Simulation summary

When neutral lithium at an interstitial site (Liᵢ) in Ba1 Nb2 O11 V2 in R-3m (simulation box of 32 atoms) is calculated with LDA+U (remark: doubtful), the total magnetic moment per cell is 0.236 μ_B and the maximum local spin moment is 0.076 μ_B.
When a neutral chlorine-site vacancy (VCl) in Ba2 Cl1 Cu1 O2 in R-3m (simulation box of 24 atoms) is calculated with PBE (remark: doubtful), the total magnetic moment per cell is 0.000 μ_B and the maximum local spin moment is 0.000 μ_B.
We ran HSE06 on neutral lanthanum on the rubidium site (LaRb) in La1 Rb1 S2 in R-3m (28-atom supercell at -2% (0001) epitaxial strain) (remark: doubtful) and found that its total magnetic moment per cell is 2 μ_B.
We ran PBEsol on a neutral antimony-site vacancy (VSb) in Ca1 Mn2 Sb2 in P-3m1 (-2.4% biaxial epitaxial strain on (0001) (ordered-phase indexing), 30-atom simulation cell) and found that its total magnetic moment per cell is 0.450 μ_B and its maximum local spin moment is 3.698 μ_B.
When a neutral silicon-site vacancy (VSi) in Ge1 O8 Si2 Sn1 in Cmmm (simulation box of 24 atoms) is calculated with PBE, the total magnetic moment per cell is 3.969 μ_B and the maximum local spin moment is 0.503 μ_B.
We ran PBEsol on a neutral silicon-site vacancy (VSi) (site 1 of 2) in Ge1 O8 Si3 in P2/m (simulation box of 48 atoms) (remark: doubtful: the moment doesn't fit the electron count, so bands are partly filled on this k-mesh) and found that its total magnetic moment per cell is 3.004 μ_B and its maximum local spin moment is 0.346 μ_B.
We ran PBEsol on neutral lithium at an interstitial site (Liᵢ) in Bi2 O6 Pb1 Ti1 in R3 (simulation box of 30 atoms) and found that its total magnetic moment per cell is 1 μ_B and its maximum local spin moment is 0.169 μ_B.
We ran LDA on Zn substituting for B (site 1 of 2) in BN in P3m1 (under +1% of biaxial strain in the (0001) plane, 1 in 18) and found that its total magnetic moment per cell is 1 μ_B and its maximum local spin moment is 0.108 μ_B.
We ran HSE06 on neutral selenium on the lead site (SePb) in rocksalt lead selenide in Fm-3m (simulation box of 32 atoms) (remark: doubtful: differences from other cells or methods may come from unequal k-meshes, smearings or other settings) and found that its total magnetic moment per cell is 2 μ_B and its maximum local spin moment is 0.855 μ_B.
We ran mBJ on carbon replacing nitrogen (CN) (site 5 of 8) in Ge1 N8 Si5 in Pm (x_C = 6.25%) and found that its total magnetic moment per cell is 1 μ_B and its maximum local spin moment is 0.411 μ_B.
When a neutral scandium-site vacancy (VSc) in In1 O3 Sc1 in R-3 (simulation box of 40 atoms) is calculated with r2SCAN, the total magnetic moment per cell is 2.999 μ_B and the maximum local spin moment is 0.580 μ_B.
When a neutral nitrogen-site vacancy (VN) (site 1 of 8) in Ge1 N8 Si2 Sn3 in Pm (simulation box of 28 atoms) is calculated with PBEsol (remark: doubtful), the total magnetic moment per cell is 0.332 μ_B and the maximum local spin moment is 0.048 μ_B.